r2SCAN+rVV10 gives a Pca2_1 Hf0.5Zr0.5O2(111) ferroelectric capacitor with Rh(111) electrodes under short-circuit boundary conditions (6 cation planes thick, ordered alloy, fcc Rh strained to fit the film, abrupt single-domain model, polarization counted from cubic fluorite, with 1/2 N added for each outermost cation at its top interface, polarized away from the top interface, at the interface that the polarization points away from) (remark: not checked against measurements) an interfacial Hf–Rh contact density (Hf in the film, Rh in the electrode) of 8.8 per nm², a minimum d(Hf–Rh) across the interface (film Hf, electrode Rh) of 3.22 Å, an average Hf–Rh contact length (Hf in the film, Rh in the electrode) of 3.45 Å, an interfacial Zr–Rh contact density (Zr in the film, Rh in the electrode) of 8.8 per nm², a minimum d(Zr–Rh) across the interface (film Zr, electrode Rh) of 3.39 Å and an average Zr–Rh contact length (Zr in the film, Rh in the electrode) of 3.54 Å.